Computed values

[HSE06 with spin-orbit coupling where it matters, over all directions] LuAlO3 perovskite: conduction-band effective mass = 0.43 m₀